- GaAs, H<sub>i</sub>-V<sub>Ga</sub> pair, charge state -1, total spin 1/2, point group approx. Cs: PBEsol on HSE06 geometries (remark: probably depends on the cell's size) total spin-up minus spin-down population of the As atoms 0.81 electrons, total spin-up minus spin-down population of the Ga atoms 0.17 electrons, total spin-up minus spin-down population of the H atoms 0.01 electrons
- polar orthorhombic (Pca21) HfO2 with uncompensated vacancies on 1.56% of the O sites, (111) film at 0% biaxial strain, Hf32O63 cell: DFT (r2SCAN) (remark: not checked against measurements) a-axis lattice parameter 5.242 Å, b-axis lattice constant 5.030 Å, c lattice parameter 5.052 Å
- the reaction RuO(tmm)* → RuO* + tmm* on Ru(10-11), tmm: trimethylenemethane: harmonic transition-state theory on RPBE//rev-vdW-DF2 (remark: DFT didn't follow the whole path) log10 of the forward rate coefficient in s⁻¹ at 200 °C 6.3, log10 of the forward rate coefficient in s⁻¹ at 300 °C 7.5, log10 of the forward rate coefficient in s⁻¹ at 400 °C 8.4, common logarithm of the rate constant of the back reaction in s⁻¹ per site, at 300 °C and unit coverages 8.8
- rutile TiO2 with 1 Zr for Ti in 8 formula units, (110) film clamped to the lattice of SnO2, space group P1, the ideal rutile cell's axes a ≤ b, single domain at 0 K and fixed strain: DFT-PBEsol (remark: the same calculation in r2SCAN+rVV10 missed its lab check; functionals give different space groups; for one orientation of the dopants; seems to include a switch that may be irreversible; the cell is polar, so this may be a frozen ferroelectric's response; r2SCAN+rVV10 missed a lab check of how strain shifts anatase's soft mode; undoped rutile TiO2 comes out much too soft) out-of-plane polarization change ΔP<sub>⊥</sub> under a field of 1 MV/cm applied in the softer sense 10.36 μC/cm², energy-storage density W at 1 MV/cm normal to the film in the softer sense 2.93 J/cm³
- an isolated pair of neutral Ni and Se atoms, lowest electronic state found, relative to the separate atoms: scalar-relativistic MP2 (remark: not checked against measurements) interaction energy at a separation of 1.3 Å 18.95 eV, interaction energy at a separation of 1.4 Å 10.15 eV, interaction energy at a separation of 1.5 Å 4.727 eV, interaction energy at a separation of 1.6 Å 1.678 eV
- Ga<sub>8</sub>Rh<sub>3</sub>Y<sub>3</sub> (Immm), structure optimized with r2SCAN, axes chosen so that c > b > a: r²SCAN with spin–orbit coupling Sharvin conductance per unit area through the (001) plane 0.259 ×10¹⁵ S/m², Sharvin conductance per unit area through the (100) plane 0.373 ×10¹⁵ S/m², Sharvin conductance per unit area through the (010) plane 0.407 ×10¹⁵ S/m², Sharvin conductance per unit area through the (110) plane 0.380 ×10¹⁵ S/m², Sharvin conductance per unit area through the (101) plane 0.370 ×10¹⁵ S/m², Sharvin conductance per unit area through the (011) plane 0.368 ×10¹⁵ S/m²
- Ce-doped polar orthorhombic Hf<sub>0.5</sub>Zr<sub>0.5</sub>O<sub>2</sub> (Pca2₁) with Ce on 6.25% of cation sites, in-plane cell vectors of the polar phase's (001) plane scaled by +2% biaxial strain, own orientation of lowest energy, one special quasi-random Hf<sub>15</sub>Zr<sub>15</sub>Ce<sub>2</sub>O<sub>64</sub> cell: r²SCAN+rVV10 volume per cation 34.76 Å3, mean of the two in-plane normal stresses (positive in tension) 6.2 GPa
- a-In-Zn-O (In:Zn = 1:5) containing an O_i defect, at a site where it rests at charge 0 as a peroxide ion, with O bonded to Zn at 1.96 Å, Zn at 2.01 Å, Zn at 2.17 Å, and O bonded to Zn at 2.05 Å, In at 2.20 Å: DD-PBE0 (remark: a learned potential made the glass; not checked against measurements, and a related check on crystals missed; a single hole may be bound too weakly; one site in one model; a lower form of another sort isn't counted) acceptor level (0/1-) below E<sub>c</sub> 0.44 eV, double acceptor level (1-/2-) below E<sub>c</sub> 1.36 eV, acceptor level (0/1-) above E<sub>v</sub> 2.25 eV, double acceptor level (1-/2-) above E<sub>v</sub> 1.33 eV
- Ru in place of one Ir atom 0.3 Å below the Al/Ir-terminated IrAl(110) surface: rev-vdW-DF2 (remark: this method missed its lab check on pure metals) substitution energy of Ru for Ir relative to bulk Ru and bulk Ir 0.75 eV, E<sub>seg</sub> (vs. equivalent site 4.4 Å deep, negative when this site is preferred) 0.58 eV
- amorphous SiO2 with 4.1 OH per nm², reaction OH* + toluidine → C7H8N* + H2O (toluidine = p-toluidine), 1.45 nm² cell: ωB97M-V//r²SCAN+rVV10 (remark: r2SCAN+rVV10 missed its lab check on barriers; one patch of a glass that a learned potential made; the slab has a lower form) transition-state energy relative to the adsorbed state 1.82 eV, E<sub>TS</sub> relative to the separated reactants 0.64 eV
- m-HfO<sub>2</sub> (-111) slab in vacuum (P21/c, 5 cation layers), 44 Å² surface cell, 3 H<sub>2</sub>O added to each of the top and bottom faces: one-shot HSE06 on r²SCAN+rVV10 orbitals and geometries (remark: not checked against measurements) ΔE vs. bulk m-phase (P21/c) and free H<sub>2</sub>O at 0 K -17.9 meV per cation
- gas-phase dissociative electron attachment e⁻ + W(OMe)4 → W(OMe)3⁻ + OCH3: PBE0-D3(BJ)//ωB97X-D3(BJ) (remark: not checked against measurements) thermochemical threshold at 0 K 3.70 eV
- AlAs, Fe<sub>Al</sub> center, 1×10^20 uncharged defects per cm³, each with 5 unpaired electrons: r²SCAN + T-matrix and Boltzmann transport (remark: this method missed its lab check; leaves out scattering by the defect's spin or reorientation) average phonon-defect relaxation rate 1/τ at 0.5 THz, mass mismatch only 0.0024 ns⁻¹, average phonon-defect relaxation rate 1/τ at 1 THz, mass mismatch only 0.044 ns⁻¹, average phonon-defect relaxation rate 1/τ at 1.5 THz, mass mismatch only 0.31 ns⁻¹, average phonon-defect relaxation rate 1/τ at 2 THz, mass mismatch only 1.7 ns⁻¹, average phonon-defect relaxation rate 1/τ at 3 THz, mass mismatch only 13 ns⁻¹, average phonon-defect relaxation rate 1/τ at 4 THz, mass mismatch only 7.6 ns⁻¹
- interstitial O in amorphous InGaZnO4 of low density (5.24 g/cm³), charge -2, as an oxide ion, with O bonded to Zn at 1.95 Å, Zn at 1.98 Å, In at 2.10 Å: DFT (r2SCAN) (remark: a learned potential made the glass) ω<sub>max</sub> of the defect (harmonic, host fixed) 566 cm^-1, net atomic charge of that O from Bader analysis -1.26 e
- Ni2ScAl (Fm-3m): DFT (r2SCAN) (remark: not checked against measurements) Sharvin conductance per unit area through the (001) plane 0.704 ×10¹⁵ S/m², Sharvin conductance per unit area through the (110) plane 0.839 ×10¹⁵ S/m², Sharvin conductance per unit area through the (111) plane 0.925 ×10¹⁵ S/m², ⟨G/A⟩ in the ballistic limit, averaged over all plane normals 0.836 ×10¹⁵ S/m²
- SrF<sub>2</sub> surface with (111) orientation, reaction Sr* + 2 F* + Hacnac(g) → Sr vacancy + SrF(acnac)(g) + HF(g) (acnac = 4-iminopent-2-en-2-olate) at a top Sr atom (originally bonded to 7 F), cell area 1.29 nm²: RPBE//r²SCAN+rVV10 (remark: r2SCAN+rVV10 missed its lab check on which materials etch) overall reaction energy per removed atom 5.13 eV
- the aqueous cleavage of the Si-O bond of Si(CH2Cl)(OH)2-OSiH3 (a cluster model of a low-k film or a silane's monolayer) by water, 3 further explicit waters, in pure water, associative path: ωB97M-V/SMD//B3LYP-D4 (remark: this method missed its lab check) gas-phase electronic energy term in the Gibbs free energy barrier ΔG‡ at 25 °C 9.1 kJ mol⁻¹, continuum solvation contribution to ΔG‡ at 25 °C 15.2 kJ mol⁻¹, ZPE contribution to ΔG‡ at 25 °C 15.3 kJ mol⁻¹, thermal enthalpy term ΔH‡_therm of the Gibbs energy of activation at 25 °C -6.2 kJ mol⁻¹, −TΔS‡ at 25 °C 58.7 kJ mol⁻¹
- a-InGaZnO (In:Ga:Zn = 2:1:2), In atom (bonded to 5 O at 2.03 to 2.28 Å), melt-quench model no. 4, without defects: HSE06 on r²SCAN geometries (remark: such values missed their lab check, which had only other elements; a learned potential made the glass) quadrupole coupling constant C_Q of ¹¹⁵In -392 MHz
- a-Hf<sub>2</sub>Si<sub>2</sub>O<sub>5</sub>N<sub>2</sub>, reaction Si-N + H2O → Si-OH + H-N of one molecule with one Si-N bond, one typical site, r(Si–N) = 1.69 Å, CN of attacked Si = 2 O + 2 N, CN of leaving N = 3 Si, θ(Si–N–Si) = 120°, 151° from the reacting bond: r²SCAN+rVV10 (remark: a learned potential made the glass; other bonds change too; the attacked bond doesn't fully break) zero-point energy correction to the transition-state energy relative to the free gas and the empty glass 0.02 eV, zero-point vibrational energy correction to the reaction energy (isolated molecule and bare glass as reactants) 0.16 eV
- NiF2(110), reaction Ni* + 2 F* + CH4(g) → Ni vacancy + NiF(CH3)(g) + HF(g) at a top Ni atom (originally bonded to 5 F), 1.20 nm² cell: ωB97M-V//r²SCAN+rVV10 (remark: r2SCAN+rVV10 missed its lab check on which materials etch) overall reaction energy per removed atom 6.86 eV
- Si(111):H (1 H per top Si), etch step (*Si)SiH3 + HF(g) + H2O(g) → *SiH + H2O(g) + SiH3F(g) (HF breaking the last Si-Si back bond, with H2O as the proton's relay), in-plane cell area of 1.15 nm²: transition-state theory on RPBE//r²SCAN+rVV10 (remark: r2SCAN+rVV10 missed its lab check on barriers) log10 of the rate constant in s⁻¹ for reaction from the adsorbed state at 25 °C -16.3
- Ir lattice-matched in-plane to an Nb(110) substrate, 3 ML film: r²SCAN+rVV10 work function Φ 5.61 eV, nearest-neighbor distance from the first layer to substrate Nb 2.65 Å, atoms-in-molecules (AIM) charge per atom of the first layer -0.55 e, absolute value of the Hirshfeld-projected spin moment per atom, top layer 0.00 μ_B, surface d-band center vs. E<sub>F</sub>, top layer -1.92 eV
- parallel bilayer of WS2 on MoS2 midway between AbA BcB and AbA CaC stacking, stacking read from the bottom up, capitals denote anions, lattice-matched by strain, electrostatically doped in a symmetric double-gate geometry, carrier temperature 300 K, ions clamped: rev-vdW-DF2 with spin-orbit coupling (remark: not checked against measurements) electronic free-energy difference ΔF from the AbA BcB configuration at 3×10¹³ holes/cm² 16.35 meV per unit cell, electronic free-energy difference ΔF from the AbA BcB configuration at 1×10¹³ holes/cm² 15.68 meV per unit cell, electronic free-energy difference ΔF from the AbA BcB configuration at 0.3×10¹³ holes/cm² 15.38 meV per unit cell, electronic free energy relative to AbA BcB stacking with no carriers 15.24 meV per unit cell, electronic free energy vs. AbA BcB stacking at 0.3×10¹³ e⁻/cm² 15.30 meV per unit cell, electronic free energy vs. AbA BcB stacking at 1×10¹³ e⁻/cm² 15.40 meV per unit cell
- zinc-blende ZnS(110), with one H2S for each top Zn, a third of them split into SH and H, band of the Zn-S stretch of SH bonded to Zn (2 modes per cell), 1.2 nm² cell: rev-vdW-DF2 bond length averaged over the stretching bonds 2.300 Å
- NO adsorbed on β-Si<sub>3</sub>N<sub>4</sub>(0001) carrying 6.0 F atoms and 6.0 NH groups per square nanometre, associative (non-dissociative) adsorption at 0.67 nm⁻²: r²SCAN+rVV10 deformation energy of the surface 0.01 eV, adsorbate deformation energy 0.00 eV, ΔE<sub>int</sub> of the deformed adsorbate and slab -0.22 eV, nonlocal vdW term of the adsorption energy -0.10 eV, change in zero-point energy upon adsorption 0.02 eV, harmonic wavenumber of the highest-frequency adsorbate mode 1967 cm^-1
- a-InGaZnO (In:Ga:Zn = 1:3:6), Ga atom (neighbours O at 1.82, 1.84 and 1.86 Å; H at 1.67 Å; nearest metal Zn at 2.96 Å; 1.67 Å from the defect) at an O vacancy holding one H (charge -1; as H on metal; the missing O was bonded to 1 In, 1 Ga and 2 Zn; nearest metals Ga at 1.9 Å, Zn at 2.0 Å, Zn at 2.3 Å, In at 2.9 Å and Zn at 3.5 Å): DFT (r2SCAN) (remark: such values missed their lab check; a learned potential made the glass; it may ionize in a larger cell; metals trap two of the electrons, and in HSE06 such forms are almost never as stable as charge +1) C_Q(⁷¹Ga) 23.7 MHz, asymmetry parameter η of the electric field gradient tensor 0.11
- F-covered Ge(100) at 15.6 F atoms/nm², starting from the clean p(2×2) buckled-dimer surface, removal of one surface atom as GeF3(g), cell area 1.28 nm²: rev-vdW-DF2//r²SCAN+rVV10 (remark: not checked against measurements; a rebuilt layer, which a real surface needn't reach; an upper bound) removal energy at the easiest site found, with any ligands taken from the surface 2.41 eV
- fcc Cu(111) / about 10 Å of melt-quenched Ta / fcc Cu(111) junction, E<sub>min</sub> of 3 small samples, layers bottom to top, close-packed rows parallel, leads mutually aligned: DFT-PBEsol (remark: the same calculation in r2SCAN missed its lab check; a learned potential made the glass; the film is partly ordered) rigid work of separation at the weakest rigid cut 3.07 J/m², W<sub>sep</sub> (relaxed) at the weakest rigid cut 2.84 J/m², rigid work of separation (between the lower Cu and the Ta) 3.88 J/m², rigid work of separation (between the Ta and the upper Cu) 4.03 J/m²
- gas-phase dissociative ionization e⁻ + GeMe(OMe) → GeMe⁺ + OCH3 + 2 e⁻: r²SCAN-D4//ωB97X-D3(BJ) (remark: not checked against measurements) thermochemical threshold at 0 K 10.83 eV
- an O vacancy holding two H in amorphous In-Ga-Zn oxide (In:Ga:Zn = 1:4:1), mean over sites: hybrid DFT (HSE06) (remark: a learned potential made the glass; not checked against measurements) lowest E<sub>m</sub> for one H jump from metal to metal, charge 0 0.91 eV, lowest single-hop activation energy E<sub>a</sub> for hydroxyl formation by one of two metal-bound H, the other staying on a metal (charge 0) 1.11 eV, lowest single-step barrier for H<sub>2</sub> formation from two metal-bound H atoms in charge state 0 1.46 eV
- a 4-atom Ag cluster on bare wurtzite ZnO(10-10), lowest heaped or upright form: r²SCAN+rVV10 closest Ag···Ag contact within the cluster 2.57 Å, d<sub>min</sub>(O_surf) 2.18 Å, Σq_Bader over the cluster atoms 0.27 e, net Hirshfeld spin moment of the cluster 0.0 μ_B, binding energy of the cluster to the surface, relative to the free cluster in the same frozen geometry (positive if bound) 3.53 eV
- thermal ALD of RuSi on Ru/Si-terminated CsCl-type RuSi(110) from RuCp2, then SiH3CH3, doses: 10 Pa for 2 s then 100 Pa for 10 s, with 5 s purges: a mean-field microkinetic model on r²SCAN+rVV10//rev-vdW-DF2 (worse than guessing on published processes) (remark: this model missed its lab check; growth from the precursor alone may be false; the model has no sink for the precursor's carbon, so any that stays limits growth; no growth of RuSi, with solid SiC favoured; that may be false, as this functional puts deposition too far uphill) net growth per cycle of ruthenium at a deposition temperature of 300 °C 0.00 atoms/nm², net growth per cycle of silicon at a deposition temperature of 300 °C 0.00 atoms/nm²